First-principles data

Within DFT-r2SCAN, SrZn2AlSn [I4mm] is found to have an atomic volume of 22.5 Å^3/atom. CaS6Sc4 [Cmcm, orthorhombic] was studied in DFT-r2SCAN, where its atomic volume equals 19.7 Å^3/atom. Se2S [P1] was studied in r2SCAN+rVV10, where its atomic volume equals 28.5 Å^3/atom. C2Mn4SnZn [P-6m2, hexagonal] was studied in DFT-r2SCAN, where its atomic volume equals 12.5 Å^3/atom. CuFrLuS3 [Cmcm, orthorhombic] was studied in r2SCAN+rVV10, where its atomic volume equals 25.7 Å^3/atom. Within DFT-r2SCAN, Cu5PdPt6 [P2/m, monoclinic] is found to have an atomic volume of 13.8 Å^3/atom. Within DFT-r2SCAN, La2Ni16Cu [R3m] is found to have an atomic volume of 12.8 Å^3/atom. Within DFT-r2SCAN, TaMnPt6 [P4/mmm] is found to have an atomic volume of 15.3 Å^3/atom. Within DFT-r2SCAN, InLa2Ru2 [C2/c, monoclinic] is found to have an atomic volume of 23.9 Å^3/atom. Within DFT-r2SCAN, IrLi5O6 [C2/m, monoclinic] is found to have an atomic volume of 8.5 Å^3/atom. I6In2TiTl [P1, triclinic] was studied in r2SCAN+U+rVV10, where its atomic volume equals 41.2 Å^3/atom. CoHNaO7P2 [P1, triclinic] was studied in r2SCAN+U, where its atomic volume equals 10.8 Å^3/atom. Li3Se4TiTl [P-43m, cubic] was studied in r2SCAN+rVV10, where its atomic volume equals 28.0 Å^3/atom. H6Li2NiPd [Fm-3m, cubic] was studied in DFT-r2SCAN, where its atomic volume equals 7.5 Å^3/atom. Cs2S2SiTe [C2/m, monoclinic] was studied in r2SCAN+rVV10, where its atomic volume equals 37.5 Å^3/atom. Within DFT-r2SCAN, Ca2Sn3 [P4/mbm, tetragonal] is found to have an atomic volume of 29.2 Å^3/atom.